Simulation summary

r²SCAN+rVV10 predicts that the reaction BuCHCH2 → C6H11* + H* (by C-H scission; BuCHCH2 = 1-hexene) on bare W(110) (1.13 nm² cell) has a C-H distance at the transition state (a bond that the reaction breaks) of 1.55 Å, a lower bound on the transition state's imaginary frequency of 966 cm-1 and a zero-point correction to the transition-state energy (relative to the separated reactants) of -0.25 eV.

r²SCAN+rVV10 on rescaled rev-vdW-DF2 geometries gives substitutional Ti on the Ni site 3.8 Å below the Ni-terminated δ-Ni2Si(100) surface (axes b < a < c) (remark: the same calculation in rev-vdW-DF2 missed its lab check on pure metals; the clean slab may be magnetic) a substitution energy (Ti taken from solid Ti, Ni returned to ferromagnetic solid Ni) of 0.66 eV.